Ca₃Ga₂O₆ (R3̄c)
functional: r²SCAN
calculated minimum vertical band gap: 2.709 eV

RbInAs (C2/m)
functional: r²SCAN
hole effective mass (harmonic mean over directions): 0.804 m₀
G_Hill: 7.49 GPa
VRH Young's modulus: 20.42 GPa
Poisson's ratio (Hill): 0.363
vL (polycrystal): 2.767 km/s

MoPt₃Te₈ (C2/m)
functional: BEEF-vdW
remark: doubtful: the average over energy may be far from the value at the Fermi level itself, and can even change the other way
density of states within about 0.4 eV of the Fermi energy: 0.497 states/eV per atom

Ag₂YGaGeO₆ (C2), at the lattice parameters of Ag₂InGaGeO₆
functional: HSE
lowest photon energy hν with α ≥ 10 μm⁻¹: 5.094 eV
optical reflectivity at a wavelength of 589 nm: 10.87 %
n(589 nm): 1.984
extinction coefficient k at 589 nm: 0.000
n(193 nm): 2.182
extinction coefficient k at 193 nm: 1.148

Be2SnSiP4 (I-4)
functional: HSE
calculated energy band gap: 1.66 eV

stannite-type Cu₂CdSiTe₄, -3% (100) biaxial strain
functional: GGA-PBEsol
E(ε) − E(0): 10.70 meV/atom
mean biaxial stress (tension positive): -2.096 GPa

Ti₄SnSiN₂ (P6̄m2)
functional: r2SCAN+SOC
volume: 13.3 A^3/atom

β-germanium(IV) nitride (P6₃/m), strained +1.2% in shear between [11̄00] and [112̄0]
functional: PBEsol+D3(BJ)
remark: doubtful
hole effective mass (harmonic mean over directions): 7.725 m₀

PdFe₈Pt₃ (P2/m)
functional: HSE
density of states within about 0.4 eV of the Fermi energy: 0.253 states/eV per atom
spin polarisation near the Fermi level: -31.63 %
maximum local spin moment: 3.483 μB

MoNbCN (P4/mmm)
functional: PET-OMat-S (machine-learned potential)
volume: 10.8 A^3/atom

tetragonal bismuthyl bromide, -1.5% (001) biaxial strain
functional: PET-OMAD-S+D3(BJ) (machine-learned potential)
remark: doubtful: it relaxed to a cell whose proportions differ from the given one's by over 8%
E(ε) − E(0): 4.200 meV/atom
mean biaxial stress (tension positive): -2.191 GPa

strontium monoaluminate (P2₁/m)
functional: HSE
mean bond length between the Sr site and its 7 nearest neighbours: 2.538 Å